First-principles data

Mo2WPt6Cu3 in Cmmm
functional: r2SCAN+SOC
remark: doubtful: it includes the strain energy of another functional's geometry
ΔH_mix relative to WPt2Cu (P4/mmm) and MoPt2Cu (P4/mmm): -0.982 meV/atom

MoW2Pt6Cu3 in Cmmm
functional: r2SCAN+SOC
remark: doubtful: it includes the strain energy of another functional's geometry
ΔH_mix relative to WPt2Cu (P4/mmm) and MoPt2Cu (P4/mmm): -0.993 meV/atom